DFT results

| compound | space group | case | experiment | theory | result |
|---|---|---|---|---|---|
| S12Se2Zr7 | No. 147 | - | - | r2SCAN+rVV10 | density 4.09 g/cm3; energy relative to the most stable decomposition products 42 meV/atom; atomisation energy per atom 5.71 eV atom⁻¹ |
| HfO4Th | No. 15 | - | - | r²SCAN | density 9.69 g/cm3; energy relative to the most stable decomposition products 55 meV/atom; atomisation energy per atom 7.89 eV atom⁻¹ |
| BMn2 | No. 63 | - | BMn2 (tetragonal, I4/mcm): density 7.18 g/cm³ (theoretical density) | r²SCAN | density 6.63 g/cm3; energy relative to the most stable decomposition products 37 meV/atom; atomisation energy per atom 4.49 eV atom⁻¹; density of states at the Fermi level 0.49 per eV per atom |
| MgAl2Ge4As2Te2 | P-3m1 | - | - | r2SCAN+rVV10 | density 4.71 g/cm3; energy relative to the most stable decomposition products 53 meV/atom; atomisation energy per atom 3.71 eV atom⁻¹; density of states at the Fermi level 0.09 per eV per atom |
| BaHf2In8Sc10Se24 | No. 166 | no spin | - | r2SCAN+rVV10 | density 5.25 g/cm3; atomisation energy per atom 4.69 eV atom⁻¹ |
| Sc2InTe4 | Cmcm | - | - | r2SCAN+rVV10 | density 5.77 g/cm3; energy relative to the most stable decomposition products 85 meV/atom; atomisation energy per atom 4.06 eV atom⁻¹; density of states at the Fermi level 0.19 per eV per atom |
| Heusler AlIr2Mn | No. 225 | - | - | r²SCAN | density 14.11 g/cm3; atomisation energy per atom 6.02 eV atom⁻¹; density of states at the Fermi level 0.444 per eV per atom |
| InBr | Cmcm | - | density 4.96 g/cm³ (orthorhombic, 298 K) | r2SCAN+rVV10 | density 5.20 g/cm3; energy relative to the most stable decomposition products -19 meV/atom; atomisation energy per atom 2.81 eV atom⁻¹ |
| Lu14Te18Zr | No. 2 | - | - | r2SCAN+rVV10 | density 8.48 g/cm3; energy relative to the most stable decomposition products 26 meV/atom; atomisation energy per atom 4.91 eV atom⁻¹; density of states at the Fermi level 0.38 per eV per atom |
| NSi3Zr5 | No. 193 | - | - | r²SCAN | density 6.04 g/cm3; energy relative to the most stable decomposition products 0 meV/atom; atomisation energy per atom 6.42 eV atom⁻¹; density of states at the Fermi level 0.36 per eV per atom |
| Al4Co3Ni2Si2 | No. 71 | - | - | r²SCAN | density 5.79 g/cm3; energy relative to the most stable decomposition products 83 meV/atom; atomisation energy per atom 4.77 eV atom⁻¹; density of states at the Fermi level 0.25 per eV per atom |
| WC-type MoN | No. 187 | - | MoN (hexagonal): density 9.2 g/cm³ (298 K) | r²SCAN | density 9.06 g/cm3; energy relative to the most stable decomposition products 140 meV/atom; atomisation energy per atom 5.62 eV atom⁻¹; density of states at the Fermi level 0.53 per eV per atom |
| BaHf4Se12Y2 | No. 12 | - | - | r2SCAN+rVV10 | density 6.01 g/cm3; energy relative to the most stable decomposition products 37 meV/atom; atomisation energy per atom 5.48 eV atom⁻¹ |
| Co3HfScSi3Zr | No. 33 | - | - | r²SCAN | density 7.26 g/cm3; energy relative to the most stable decomposition products 2 meV/atom; atomisation energy per atom 5.72 eV atom⁻¹; density of states at the Fermi level 0.39 per eV per atom |
| CsLuTe4Zn2 | No. 164 | - | - | r2SCAN+rVV10 | density 6.00 g/cm3; energy relative to the most stable decomposition products 66 meV/atom; atomisation energy per atom 3.35 eV atom⁻¹ |
| As4Hg3I2O12 | No. 15 | - | - | r2SCAN+rVV10 | density 6.50 g/cm3; energy relative to the most stable decomposition products 9 meV/atom; atomisation energy per atom 3.50 eV atom⁻¹ |